formula, space group, theory, result
O4Rb2Ru, Pnma, r²SCAN, max. atomic moment 0.79 μB; magnetic polarization J 0.00 T; energy of the lowest non-ferromagnetic order relative to the ferromagnetic state -4 meV per magnetic atom
CuNi2Pd2, I4/mmm, r²SCAN, B0 189 GPa